DFT results

When In3TeS2 (space group C2/m) is calculated with LDA (remark: doubtful: it includes the strain energy of another functional's geometry), the energy of mixing ΔE_mix (reference states: InTe and InS, both in space group R-3m) is 11.11 meV/atom. We ran HISS on Cs2MgGeTe4 (space group I-42m) and found that its average electron effective mass is 0.47 m₀. When Nb3SeTe8 (space group C2/m) (under +3.38% shear between [100] and [010]) is calculated with TM, the density of states within about 0.4 eV of the Fermi energy is 0.675 states/eV per atom. When Gd3YO4F4 (space group Cm) is calculated with SevenNet-0 (machine-learned potential), the Voigt–Reuss–Hill shear modulus is 53.73 GPa, the E_VRH is 139.6 GPa, the ω_max(Γ) of the simulation cell is 516.8 1/cm, the energy of mixing ΔE_mix (reference states: GdOF and YOF, both in space group R-3m) is 1.072 meV/atom, the Poisson's ratio νH in the Hill approximation is 0.299 and the aggregate compressional wave velocity VP is 5.200 km s⁻¹. We ran PBEsol on Cd2Be2SSe3 (space group Amm2) and found that its transverse wave speed cT in a polycrystalline solid is 2.360 km s⁻¹ and its Debye characteristic temperature from elastic data is 284.3 K. We ran r²SCAN on Ga3Al2P2Sb3 (space group R3m) and found that its density of states within about 0.2 eV of the Fermi energy is 0.025 states/eV per atom. We ran PBEsol on Ca3STe2 (space group P-3m1) and found that its C33 is 76.08 GPa, its C44 is 37.49 GPa, its Poisson's ratio νH in the Hill approximation is 0.237, its aggregate compressional wave velocity VP is 4.601 km s⁻¹, its transverse wave speed cT in a polycrystalline solid is 2.701 km s⁻¹ and its Debye characteristic temperature from elastic data is 293.6 K. We ran vdW-DF2 on MoGeSi (space group P4/mmm) and found that its formation energy from the elements is 0.13 eV per atom.